DFT results

formula  space group  system  method  remark  highest zone-center phonon [cm-1]
yttrium scandium copper telluride (YScCu<sub>2</sub>Te<sub>4</sub>)  P2/m  -  DFT (r2SCAN)  without LO-TO splitting  221
BSe  R-3m  -  r2SCAN+D3(BJ)  without LO-TO splitting  1044
IrAsTe  Pmn2<sub>1</sub>  (100) in-plane biaxial strain of +2%, no out-of-plane cell relaxation  DFT (r2SCAN)  without LO-TO splitting  248
SnGe7Pb4  P3m1  -  PET-MAD-S 1.6 (machine-learned potential)  without LO-TO splitting  256
yttrium scandium gallium nitride (Y<sub>3</sub>Sc<sub>2</sub>Ga<sub>2</sub>N<sub>7</sub>)  R-3m  -  PET-MAD-S 1.6 (machine-learned potential)  without LO-TO splitting  637
Al5PSb4  Imm2  -  DFT (r2SCAN)  without LO-TO splitting  406
HfSn<sub>2</sub>S<sub>5</sub>Se  Cm  uniaxially strained by -3% along [001]  rVV10  without LO-TO splitting  311
intermetallic RuIn<sub>3</sub>  P4<sub>2</sub>/mnm  +1.2% shear deformation between [001] and [110]  DFT-PBEsol  without LO-TO splitting  249